At the GGA-PBEsol level, Al₀.₈₃Sc₀.₁₇N (wurtzite), Lu content 2.08% of cation sites (stress-free, one quasi-random Al39Sc8LuN48 cell) shows an ε_⊥(0) relative to c at fixed strain of 9.25 and a static dielectric tensor component ε_33 at fixed strain of 11.71.
According to r2SCAN+rVV10, one He atom in amorphous organosilicate dielectric (SiCOH) averaging 0.33 methyl groups per silicon atom (simulated as Si₃₀C₁₀O₅₅H₃₀) (at one cell's bottleneck, in a ring of 13 Si and 13 O atoms, centred 1.6 Å from the nearest atom of the undisturbed glass, closest contact He to H 2.15 Å, at the transition state) (remark: the glass is a bond-switching model) has a q_Bader(He) of -0.02 e, a largest shift in position of a host atom of 0.63 Å and an energy cost of deforming the glass of 0.07 eV.
According to HSE06 on r2SCAN+rVV10 geometries, polar o-HfO₂ with 6.25% of the cations replaced by Si ((001) film at -2% biaxial strain, one quasi-random Hf30Si2O64 cell, uniform polarization reversal with the polar and spacer layers swapping roles) has a calculated bandgap (at the transition state) of 6.26 eV.
At the HSE06 ΔSCF on r2SCAN geometries level, a Zn atom (with a share of the trapped electrons; neighbours O at 2.01, 2.03 and 2.05 Å; nearest metal In at 2.70 Å; 3.5 Å from the defect) at interstitial H (charge -1; as a hydroxyl; nearest metals Ga at 2.3 Å, Ga at 2.4 Å, Ga at 2.5 Å, In at 2.5 Å and In at 2.8 Å) in In-Ga-Zn oxide (amorphous, 2:3:1 metal atomic ratio) (remark: not checked against measurements; a learned potential made the glass; it may ionize in a larger cell; metals trap two of the electrons, and in HSE06 such forms are almost never as stable as charge +1; without the cell's charged background, about 0.2 eV higher per unit of positive charge) shows an E_B(Zn 2p) − ⟨E_B(Zn 2p, defect-free film)⟩ of -0.76 eV.
According to ωB97X-D3(BJ), gaseous TaCl2(OEt) (name: dichloro(ethoxo)tantalum) has a Hirshfeld charge of the tantalum atom of 0.38 e, a Hirshfeld charge per Cl atom of -0.17 e and a Hirshfeld fragment charge of the ethoxido ligand of -0.05 e.
At the r2SCAN with spin–orbit coupling + Boltzmann transport with a constant mean free path level, YPtSn [Pnma] (r2SCAN structure, axes b < a < c) (remark: the same calculation in r2SCAN missed its lab check; so anisotropic that a polycrystal's value can lie far from the mean) shows an apparent carrier concentration from the magnitude of the mean Hall coefficient at 295 K of 2.61 ×10²² cm⁻³ and a carrier Hall mobility normalised to a mean free path of 1 nm at 295 K of 1.19 cm²/(V s).
According to GGA-PBEsol, Sc₅Rh₂In₄ [Pbam] (r2SCAN structure, axes c < a < b) has a Sharvin conductance per unit area through the (001) plane of 0.410 ×10¹⁵ S/m², a Sharvin conductance per unit area through the (100) plane of 0.247 ×10¹⁵ S/m², a Sharvin conductance per unit area through the (010) plane of 0.235 ×10¹⁵ S/m², a Sharvin conductance per unit area through the (110) plane of 0.247 ×10¹⁵ S/m², a Sharvin conductance per unit area through the (101) plane of 0.411 ×10¹⁵ S/m² and a Sharvin conductance per unit area through the (011) plane of 0.410 ×10¹⁵ S/m².
At the detailed balance with unit sticking on optB88-vdW//rev-vdW-DF2 level, CO2 adsorbed on Ru/Si-terminated CsCl-type RuSi(110) (remark: the same calculation in rev-vdW-DF2 missed its lab check on binding energies) shows a log₁₀ of the desorption rate coefficient in s⁻¹ at 200 °C of 11.9, a log₁₀ of the desorption rate coefficient in s⁻¹ at 300 °C of 12.1 and a log₁₀ of the desorption rate coefficient in s⁻¹ at 400 °C of 12.3.
At the HSE level, wurtzite Al0.75Sc0.25N with In on 2.08% of the cation sites (stress-free, one quasi-random Al35Sc12InN48 cell, single domain) (remark: not checked against measurements) shows a stiffness coefficient C11 of 330 GPa, a stiffness coefficient C12 of 146 GPa, a stiffness coefficient C13 of 128 GPa, a stiffness coefficient C33 of 251 GPa and a stiffness coefficient C44 of 105 GPa.
At the transition-state theory on r2SCAN+rVV10 level, the reaction [C11H19O2]* + HfCl4 → Cl* + [C11H19O2]HfCl3 at a full inhibitor layer of 2,2,6,6-tetramethyl-3,5-heptanedione (enol) (bound by Hthd + NH2* → C11H19O2* + NH3; 1.7 per nm²), less one molecule per cell, on amorphous Si₃N₄ with surface densities of 4.3 NH₂ and 4.3 NH per nm² (1.16 nm² cell, gas at 10 Pa) (remark: not checked against measurements; its edge-sharing tetrahedra may be unusually reactive; one patch of a glass that a learned potential made; the reference layer relaxed to a lower form; the slab has a lower form; with estimated vibrations) shows a log₁₀ of the net reaction rate per surface site (s⁻¹) at 150 °C, side reactions ignored of -17.3, a log₁₀ of the net reaction rate per surface site (s⁻¹) at 250 °C, side reactions ignored of -11.5 and a log₁₀ of the net reaction rate per surface site (s⁻¹) at 350 °C, side reactions ignored of -7.6.
At the r²SCAN level, an O atom (bonded to 3 In at 2.01 to 2.13 Å) in In-Ga-Zn oxide (amorphous, 2:2:1 metal atomic ratio) (defect-free, quenched sample 1) (remark: such values missed their lab check; a learned potential made the glass) shows an electric quadrupole coupling constant C_Q of the O-17 nucleus of 4.54 MHz and an asymmetry parameter η of the electric field gradient tensor of 0.67.
According to r2SCAN+rVV10//rev-vdW-DF2, CH₃OH(ads) → CH₂OH(ads) + H(ads) on the Ni(111) surface (remark: the same calculation in rev-vdW-DF2 missed its lab check) has an activation energy from the adsorbed reactant of 0.98 eV and a transition-state energy referenced to the vapor-phase reactant of 0.24 eV.
At the transition-state theory on rev-vdW-DF2//r2SCAN+rVV10 level, NH3 adsorbed on a full inhibitor layer of bis(dimethylamino)dimethylsilane (bound by SiMe2(NMe2)2 + H* → SiC4H12N* + C2H7N; 0.7 per nm²) on methyl-terminated amorphous SiO₂ with residual OH (2.8 Si-CH₃ and 1.4 OH per nm²), a model of SiOCH (1.45 nm² cell) (remark: r2SCAN+rVV10 missed its lab check on layers' densities and losses; one patch of a glass that a learned potential made; the slab may have a lower form) shows an E_a(molecular desorption, 250 °C) in the Arrhenius rate law of 0.22 eV, a decadic logarithm of the molecular desorption rate constant in s⁻¹ at 150 °C of 11.4, a decadic logarithm of the molecular desorption rate constant in s⁻¹ at 250 °C of 11.9, a decadic logarithm of the molecular desorption rate constant in s⁻¹ at 350 °C of 12.2 and a decadic logarithm of the molecular desorption rate constant in s⁻¹ at 450 °C of 12.5.
At the GGA-PBEsol level, the tetragonal polymorph of Hf₀.₅Zr₀.₅O₂ (P42/nmc) with 9.38% of its cation sites taken by Al and 9.38% by P (stress-free, one quasi-random Hf13Zr13Al3P3O64 cell) (remark: the same calculation in r2SCAN+rVV10 missed its lab check; the tetragonal cell is distorted, and is tetragonal only on average) shows an orientationally averaged static dielectric constant, clamped cell of 26.2, a lowest principal static dielectric constant at constant strain of 20.3, an intermediate principal static dielectric constant at constant strain of 27.2 and a maximum principal value of the clamped static dielectric tensor (constant strain) of 31.2.
According to PBE0-D3(BJ)//ωB97X-D3(BJ), the gas-phase dissociative ionization e⁻ + nBuNH2 → nBu + NH2⁺ + 2 e⁻ (parent molecule: butylamine) has a minimum energy thermochemically required for the reaction at 0 K of 14.60 eV.
At the DD-RSH-CAM level, Fe at the Al position in In₃AlAs₄ [P4̄3m] (an ordered alloy) shows a shortest Fe–As separation, defect charge 0 of 2.48 Å, a Fe off-site displacement, q = 0 of 0.00 Å, a shortest Fe–As separation, defect charge -1 of 2.53 Å and a Fe off-site displacement, q = -1 of 0.00 Å.